Compound & System & Method & d(N–Ge) at the defect [angstrom] \\
\hline
sapphire (alumina) & defect pair of a N dopant on an O site and a Ge dopant on an Al site, C1 geometry, q = 0 & RPBE at r2SCAN's lattice & 1.787 \\